trigonal ordered CsLaS0.5Se1.5 in No. 156, -0.75% biaxial strain in the (0001) plane
functional: HSE06
calculated min. direct gap: 3.311 eV